Computed values

formula & method & Ti-C distance to the leaving ligand in the reactant [Å] & total Wiberg-Mayer bond order to the leaving ligand & relaxed force constant of the bond that breaks [N/m] & Bader charge on the leaving ligand in the reactant [e] & electronic dissociation energy to unrelaxed fragments [kJ/mol] \\
\hline
gas-phase reaction TiMe → Ti + Me & PBE0-D3(BJ) & 2.107 & 0.84 & 167 & -0.60 & 287 \\
gas-phase reaction TiMe4 → TiMe3 + Me & PBE0-D3(BJ) & 2.063 & 0.90 & 195 & -0.49 & 311 \\